DFT results

RPBE on r²SCAN geometries predicts that dissolved Cr in V2N [P-31m] (rich limits set by the pure elements or spontaneous vacancies, ignoring other compounds) (remark: the same calculation in r2SCAN missed its lab check) has an activation energy for V-vacancy-mediated diffusion at equilibrium under V-rich conditions, referenced to the most stable site of 4.78 eV and an equilibrium Ea for V-vacancy-assisted diffusion from the ground-state site, N-rich of 3.50 eV.